half-Heusler HfNiSi (-3% biaxial strain in the (001) plane) was studied in DFT (PBE), where its m$_e$* equals 0.70 mₑ.
A sheet of BiSbS3 (+1.5% uniaxial strain in its plane, at right angles to a shortest lattice vector, other dimensions held) was studied in DFT (PBE) (remark: doubtful), where its conduction band minimum below the vacuum level equals 5.38 eV.
Ga5AlP6 (Cm) was studied in DFT (PBE), where its harmonic mean of the directional hole effective masses equals 0.273 mₑ.
Within revPBE, KLaRuO$_4$ (I4mm, tetragonal) is found to have an atomic volume of 14.1 Å^3/atom.